tetragonal Mn2Fe2Co10NiPd [I4/mmm, tetragonal], (001) in-plane biaxial strain of +2% / GGA-PBE / magnetic moment 1.49 μ_B/atom
Ni5Zn2Al3 [P4/mmm], +1% biaxial strain in the (100) plane / rev-vdW-DF2 / D(E) averaged from about 0.2 eV below to about 0.2 eV above EF 0.493 states/eV per atom